Simulation summary

formula	system	method	remark	qB(reacting Co, TS) from Bader charge analysis [e]	qB(reacting C, TS) from Bader charge analysis [e]	qB(reacting S, TS) from Bader charge analysis [e]
clean Co(0001)	reaction C4H9S* → C4H9* + S* at a full inhibitor layer of butanethiol (bound by BuSH → C4H9S* + ½ H2; 6.1 per nm²), 1.47 nm² supercell	r2SCAN+rVV10	other bonds change too	0.26	-0.17	-0.63